crystal & symmetry & theory & result \\
\hline
Li$_2$PbO$_3$ & C2/m, no. 12 & DFT (r2SCAN) & calculated minimum vertical gap between the valence and conduction bands 2.28 eV \\
LiMn4AsTe3 & P2221 & r²SCAN+rVV10 & calculated minimum vertical gap between the valence and conduction bands 1.13 eV \\
Al$_2$SeS$_2$ & C2/c, no. 15 & hybrid DFT (HSE06) & calculated minimum vertical gap between the valence and conduction bands 3.26 eV; mass density 3.61 g cm⁻³ \\
CoO & P6$_3$/mmc, no. 194 & r²SCAN+U & calculated minimum vertical gap between the valence and conduction bands 2.97 eV \\
LaAl$_2$(BO$_3$)$_3$ & P321, no. 150 & hybrid DFT (HSE06) & calculated minimum vertical gap between the valence and conduction bands 7.37 eV \\
K$_2$CuNiCl$_6$ & P2$_1$/c, no. 14 & HSE06+D3 & calculated minimum vertical gap between the valence and conduction bands 2.59 eV; mass density 3.11 g cm⁻³ \\
Cu2CdO2 & P41212 & hybrid DFT (HSE06) & calculated minimum vertical gap between the valence and conduction bands 1.30 eV; mass density 6.35 g cm⁻³; energy relative to the most stable decomposition products 27 meV per atom \\
LiBa$_4$Sb$_3$O$_{12}$ & Im$\bar{3}$m, no. 229 & DFT-PBE & calculated minimum vertical gap between the valence and conduction bands 1.64 eV \\